Simulation summary

crystal  system  functional  local moment μ_O (within atomic spheres, t = 5.93 fs) [μ_B]  local moment μ_O (within atomic spheres, t = 13.09 fs) [μ_B]  local moment μ_O (within atomic spheres, t = 22.77 fs) [μ_B]  local moment μ_O (within atomic spheres, t = 34.34 fs) [μ_B]  local moment μ_O (within atomic spheres, t = 47.28 fs) [μ_B]  local moment μ_O (within atomic spheres, t = 63.71 fs) [μ_B]
initially clean asymmetric-dimer Ge(100)-p(2×2) with O added to a coverage of 1.6 × 10¹⁴ atoms/cm²  recoil ejection of O from the surface, kick along the outward normal to the O atom, which has 2 O-Ge bonds to the surface and lies 0.10 Å below the highest atom, 1.28 nm² cell at 0 K, one trajectory after a recoil of 7.325 eV  r2SCAN molecular dynamics  0.00  0.00  1.20  1.31  1.37  1.41